Computed values

| Formula | System | Functional | Remark | Core-electron binding energy shift ΔCEBE of Ga 2p from the Ga mean in the defect-free film [eV] |
|---|---|---|---|---|
| amorphous InGaZnO4 of low density (5.53 g/cm³) | Ga atom (neighbours O at 1.86, 1.89 and 1.92 Å; H at 1.54 Å; nearest metal Ga at 2.75 Å; 1.54 Å from the defect) at an O vacancy holding one H (charge -1; as H on metal; the missing O was bonded to 3 In and 1 Ga; nearest metals Ga at 1.9 Å, In at 2.6 Å, In at 2.7 Å, In at 3.1 Å and Ga at 3.2 Å) | HSE06 ΔSCF on r2SCAN geometries | not checked against measurements; a learned potential made the glass; metals trap two of the electrons, and in HSE06 such forms are almost never as stable as charge +1; includes a lasting rearrangement of the glass; without the cell's charged background, about 0.2 eV higher per unit of positive charge | 0.31 |